First-principles data

We ran HSE06 ΔSCF on r²SCAN geometries on an O atom (of a hydroxyl; neighbours Zn at 2.11 Å (which has 5 O), In at 2.24 Å (6 O), Zn at 2.48 Å (5 O); H at 0.988 Å; 0.99 Å from the defect) at interstitial H (charge -1; as a hydroxyl; nearest metals In at 2.5 Å, In at 2.5 Å, In at 2.7 Å, Zn at 2.8 Å and Zn at 2.8 Å) in amorphous InGaZnO4 (cooled at 3 K/ps) (remark: a learned potential made the glass; it may ionize in a larger cell; metals trap two of the electrons, and in HSE06 such forms are almost never as stable as charge +1; includes a lasting rearrangement of the glass; without the cell's charged background, about 0.2 eV higher per unit of positive charge) and found that its ΔBE(O 1s) relative to the O mean in the defect-free film is 0.38 eV. We ran r²SCAN ΔSCF on Sr_{Hf} in hafnium zirconium oxide HfZrO₄ (Pc, No. 7) (polar orthorhombic phase, Hf and Zr in alternate (001) planes, charge -2, atom: O with 1 Zr at 1.99 Å, 1 Hf at 2.01 Å and 1 Sr at 2.26 Å, 2.3 Å from the defect) (remark: such values missed their lab check) and found that its O 1s core-level shift relative to the same site in the perfect crystal is -0.78 eV, its O 1s core-level shift with respect to the site-averaged pristine bulk value is -1.00 eV, its O 1s initial-state CLS vs. the equivalent site in defect-free bulk is -0.83 eV and its final-state contribution to the O 1s core-level shift relative to the same site in the perfect crystal is 0.05 eV. When Rh_{Zr} in baddeleyite (ZrO₂) (charge -1, atom: O with 1 Rh at 1.99 Å and 2 Zr at 2.05 to 2.09 Å, 2.0 Å from the defect) is calculated with PBEsol ΔSCF on r²SCAN geometries (remark: such values missed their lab check), the O 1s core-level shift relative to the same site in the perfect crystal is 0.14 eV and the O 1s core-level shift with respect to the site-averaged pristine bulk value is -0.08 eV. We ran LAK ΔSCF on r²SCAN geometries on an O atom (bonded to 3 Al at 1.72 to 1.82 Å; 2.4 Å from the defect's centre; 3.5 Å into the amorphous Al2O3 from the electrode's outer plane) at an O vacancy (3.9 Å into the amorphous Al2O3 from the electrode's outer plane) in a stack of amorphous Al₂O₃ capacitor with Mo(110) electrodes and 6.2 excess O atoms per nm² (remark: atoms' shifts narrowly missed their lab check; one small model of the interface; the stack has a lower, rebuilt form; includes a wider rearrangement of the stack) and found that its ΔE_B(O 1s) relative to the same atom in the defect-free system is 0.97 eV. We ran HSE06 ΔSCF on r²SCAN+rVV10 geometries on an O atom (bonded to H and C, and to In of the surface) of intact adsorbed EtOH on clean (110) surface of InP (surface concentration Γ = 0.68 nm⁻²) (remark: not checked against measurements) and found that its core-level O 1s binding-energy shift (relative to O bonded to H and C in gaseous EtOH) is -0.72 eV. When an O atom (bonded to C and Al; accepting 2 H bonds from N) of intact adsorbed AlMe2(OiPr) on amorphous Si3N4 with 4.3 NH2 and 4.3 NH per nm² (coverage 0.86 per nm²) is calculated with PBEsol ΔSCF on r²SCAN+rVV10 geometries (remark: not checked against measurements; one small patch, and a learned potential made the glass; the surface is metastable, as it has a lower form), the chemical shift ΔE_b of the O 1s photoelectron line, taking O attached to C and Al in gas-phase AlMe₂(OiPr) as zero is -2.08 eV. We ran r²SCAN ΔSCF on r²SCAN+rVV10 geometries on an O atom (in a molecule with no bond to the surface; bonded to C; accepting 2 H bonds from O) of intact adsorbed acetylacetone (enol) on (101) surface of α-cristobalite SiO₂ bearing 2.4 trimethylsiloxy and 2.4 OH groups per square nanometer (surface concentration Γ = 0.61 nm⁻²) (remark: not checked against measurements; one of several forms of this termination; at best metastable, as a reacted form is lower) and found that its shift in oxygen 1s binding energy from that of oxygen bonded to carbon in acetylacetone vapor is -0.30 eV, its initial-state part of the O 1s shift (relative to O bonded to C in gaseous Hacac) is 0.68 eV and its final-state (screening) part of the O 1s shift (relative to O bonded to C in gaseous Hacac) is -0.98 eV. We ran r²SCAN ΔSCF on an O atom (neighbours Ga at 1.83 Å (which has 4 O), Zn at 1.94 Å (4 O), Zn at 2.02 Å (4 O); 3.4 Å from the defect) at an O vacancy (charge 0; the missing O was bonded to 1 Ga and 3 Zn; nearest metals Ga at 1.6 Å, Zn at 1.8 Å, Zn at 2.5 Å, Zn at 2.7 Å and Ga at 3.6 Å) in amorphous Ga-Zn oxide (Ga:Zn = 1:1) (remark: not checked against measurements; a learned potential made the glass) and found that its ΔBE(O 1s) relative to the O mean in the defect-free film is -1.11 eV.